{"compound": "alpha-Al2O3", "system": "calcium atom occupying an aluminum lattice site complexed with a hafnium atom occupying an aluminum lattice site (CaAl–HfAl), charge +2, spin 1, about C1 symmetry", "method": "DFT-HSE06", "sum of Al atomic spin populations [electrons]": -0.03, "sum of Ca atomic spin populations [electrons]": 0.03, "sum of Hf atomic spin populations [electrons]": 0.00, "sum of O atomic spin populations [electrons]": 2.00}
{"compound": "wurtzite AlN", "space_group": "P63mc", "system": "C on N's site next to O on N's site, charge -1, spin 1/2, about Cs symmetry", "method": "PBEsol on HSE06 geometries", "remark": "this charge is never the stable one", "sum of Al atomic spin populations [electrons]": 0.58, "sum of C atomic spin populations [electrons]": 0.01, "sum of N atomic spin populations [electrons]": 0.32, "sum of O atomic spin populations [electrons]": 0.10}